Compound, Symmetry, Case, Functional, Volume per atom [A^3/atom]
In4PSb3, P-4m2, -, WC, 32.5
Ni2Pd2Co3, "R3m, No. 160", (0001) in-plane biaxial strain of +1.6%, EAM (force field), 12.6